Calculated properties

When a P_Ge center (site 2 of 2) in orthorhombic Si4CGe3 in Amm2, No. 38 (1 in 12) is calculated with PBEsol, the a is 3.707 Å, the lattice parameter b is 7.466 Å, the lattice parameter c is 10.43 Å, the average distance from the dopant site to its 4 nearest neighbors is 2.287 Å and the lattice volume change on a per-atom basis is -1.267 %. When a 2D sheet of rhombohedral BiSbSeTe2 in R3m, No. 160 (3 layers) is calculated with PET-OMat-S+D3(BJ) (machine-learned potential), the cleaving energy is 0.41 J/m^2. We ran PBE on Cd substituting for Na in NaMo3S3 in P63/m (1 in 4) and found that its a is 8.531 Å, its lattice parameter c is 4.448 Å, its average distance from the dopant site to its 12 nearest neighbors is 3.368 Å and its lattice volume change on a per-atom basis is 0.566 %. We ran PBE on hexagonal Zr2AlN in P63/mmc, No. 194 and found that its D(E) averaged from about 0.4 eV below to about 0.4 eV above E_F is 0.384 states/eV per atom. We ran rSCAN on the (110) surface of zinc-blende AlP in F-43m (7.7 Å film) and found that its EA is 4.39 eV. When a 2D sheet of rhombohedral ZrCl in R-3m, No. 166 (1 layer) is calculated with LDA, the cleaving energy is 0.20 J/m^2. When the monoclinic Al2Si2O7(001) surface in C2/c, No. 15 (4.4 Å film) is calculated with PBEsol, the VBM depth below vacuum is 6.31 eV. We ran rev-vdW-DF2 on trigonal MoSeTe in P3m1, No. 156 and found that its a is 3.418 Å, its lattice parameter c is 27.07 Å, its density is 7.334 g/cm3, its nearest-neighbor distance averaged over all atoms is 2.611 Å and its average layer-to-layer distance is 6.769 Å.